Task: estimate the LDA result for Pt3P2 (space group P-4m2) (on the lattice of Rh3P2).
Answer: DOS within ~0.2 eV of E_F 0.566 states/eV per atom

Q: What does SevenNet-l3i5 (machine-learned potential) give for ordered Sn₀.₂₅Si₀.₂₅Ge₀.₅ (space group R3m) (biaxially strained by -3% in the (0001) plane)?
A: The ΔE vs. the undeformed cell is 16.91 meV per atom and the ⟨σ_∥⟩ (tension positive) is -3.651 GPa.

Task: estimate the PBEsol result for Ba3W2O9 (space group R-3m).
Answer: average high-frequency dielectric constant 4.982, mean long-wavelength refractive index 2.232 and birefringence Δn (n_e − n_o) -0.141

Q: What does r2SCAN give for NaTlCdSe₂ (space group C2/m)?
A: The V/N is 28.8 Å^3/atom.

Task: estimate the PET-OMat-S (machine-learned potential) result for Ag₄Ge₂S₂Te₃Se (space group P1) (remark: without LO-TO splitting).
Answer: highest-frequency Γ mode without LO–TO splitting 300 1/cm

Task: estimate the r2SCAN+rVV10 result for Sr2Mn2OTe2F2 (space group I4/mmm) (-1% uniaxial strain along [110]).
Answer: maximum local spin moment 4.117 Bohr magnetons, ΔE vs. the undeformed cell 0.622 meV per atom and σ (uniaxial, tension positive) -1.013 GPa

Q: What does r2SCAN give for magnesium selenide (MgSe) (space group R3m) (uniaxial strain ε = +2% along [11̄00])?
A: The average transverse strain is -0.675 %.

Task: estimate the SCAN result for ordered ZrIn₀.₅Al₀.₅ (space group I4̄m2).
Answer: V/N 20.9 Å^3/atom

Task: estimate the HSE06 result for Ga₂S₂Se (space group Cc).
Answer: formation energy from the elements -0.75 eV atom⁻¹

Q: What does r2SCAN give for PbRu2O6 (space group P-31m) (on the lattice of PbMn2O6)?
A: The DOS within ~0.2 eV of E_F is 0.633 states/eV per atom.

Task: estimate the r2SCAN result for Ca₂In₂I₅Cl (space group Amm2).
Answer: crystallographic density D_x 4.252 g cm⁻³, avg. NN distance r_NN 3.050 Å, a 11.08 Å, cell length b 4.540 Å, lattice parameter c 15.22 Å and average distance between Cl and its 2 nearest neighbours 2.728 Å

Q: What does HSEsol give for Fe₇Ni (space group Im3̄m)?
A: The V/N is 11.6 Å^3/atom.

Task: estimate the LDA result for Ni₂CuGa₃ (space group P3̄m1).
Answer: calculated energy band gap 0.00 eV

Q: What does r2SCAN give for GaB₂Sb₃ (space group P3m1)?
A: The DOS within ~0.2 eV of E_F is 0.059 states/eV per atom.

Q: What does OFR2 give for CuAgHgSiTe4 (space group I-4)?
A: The V/N is 29.0 Å^3/atom.

Q: What does DD-r2SCANH give for Ga₂Al₂AsSb₃ (space group Cm)?
A: The calculated E_g^dir is 1.142 eV.